* Hg<sub>6</sub>S<sub>3</sub>Se<sub>2</sub>Te, two-dimensional crystal, +0.8% biaxial strain in its plane: LDA (remark: doubtful) electron affinity χ 5.21 eV
* ordered Hf<sub>0.75</sub>Ti<sub>0.25</sub>Se<sub>2</sub>, two-dimensional crystal: HSE06 electron affinity χ 5.08 eV
* CeIN, two-dimensional crystal: HSE06 electron affinity χ 4.20 eV
* Cl<sub>2</sub>NbSe<sub>2</sub>, two-dimensional crystal: HSE12 electron affinity χ 3.65 eV
* Bi<sub>2</sub>Ge<sub>2</sub>S<sub>5</sub>, two-dimensional crystal: TASK electron affinity χ 4.51 eV
* SnZnSe2, sheet: PBEsol (remark: doubtful) electron affinity χ 4.02 eV
* I<sub>2</sub>Pb, two-dimensional crystal, +0.5% biaxial strain in its plane: r2SCAN electron affinity χ 3.81 eV
* B<sub>3</sub>GaN<sub>2</sub>P<sub>2</sub>, two-dimensional crystal, -2% uniaxial strain in its plane, at right angles to a shortest lattice vector: LAK (remark: doubtful: the cell may not be fully relaxed) electron affinity χ 3.38 eV
* ordered Sb<sub>2</sub>S<sub>1.5</sub>Se<sub>1.5</sub>, two-dimensional crystal, +4% biaxial strain in its plane: r2SCAN (remark: doubtful) electron affinity χ 4.81 eV
* InBr3, sheet: r2SCAN electron affinity χ 4.12 eV
* ClCrO, two-dimensional crystal, +1% uniaxial strain in its plane, at right angles to a shortest lattice vector, other dimensions held: HSE06 electron affinity χ 4.32 eV
* Ge2S3Se, sheet, on the lattice of Sn2S3Se: HSEsol electron affinity χ 5.88 eV
* WS2, sheet, +0.5% biaxial strain in its plane: HSE06 electron affinity χ 4.11 eV
* SnMoS4, sheet, +0.8% biaxial strain in its plane: HSE06 electron affinity χ 5.86 eV
* SnTe, two-dimensional crystal: r2SCAN electron affinity χ 3.32 eV
* ordered As<sub>2</sub>S<sub>1.5</sub>Te<sub>1.5</sub>, two-dimensional crystal, +1.5% biaxial strain in its plane: HSE06@PBE (remark: doubtful) electron affinity χ 4.91 eV
* As2Sb2STe5, sheet: r2SCAN electron affinity χ 4.08 eV